First-principles data

* Pt<sub>9</sub>Ga<sub>3</sub>B<sub>4</sub> [P-62c]: DFT-r2SCAN bulk modulus 208 GPa
* GdCrTeO6 [P-31c]: r2SCAN+U bulk modulus 158 GPa
* CaLaIrZn [Amm2]: DFT-r2SCAN bulk modulus 60 GPa
* Cr<sub>4</sub>GaC<sub>2</sub>P [P-6m2]: DFT-r2SCAN bulk modulus 139 GPa